amorphous In-Ga-Zn-O (In:Ga:Zn = 2:3:1), O atom (bonded to 2 Ga and 2 Zn; 2.65 Å from the defect) at an O vacancy holding two H (charge +2; as one H on metal and a hydroxyl; the missing O was bonded to 1 In and 2 Ga; nearest metals Ga at 2.0 Å, In at 2.0 Å, Ga at 2.5 Å, Zn at 3.5 Å and Ga at 3.5 Å) | r²SCAN (remark: such values missed their lab check; a learned potential made the glass) | ¹⁷O quadrupole coupling constant (C_Q) -1.93 MHz | quadrupolar asymmetry parameter η_Q 0.51
In-Ga-O in the amorphous phase (In:Ga at. ratio 1:5), O atom (bonded to 3 Ga; 2.59 Å from the defect) at an O vacancy holding one H (charge +1; as H on metal; the missing O was bonded to 3 Ga; nearest metals Ga at 1.9 Å, Ga at 2.1 Å, Ga at 2.3 Å, In at 3.0 Å and Ga at 3.4 Å) | LAK on r2SCAN geometries (remark: such values missed their lab check; a learned potential made the glass) | ¹⁷O quadrupole coupling constant (C_Q) 5.93 MHz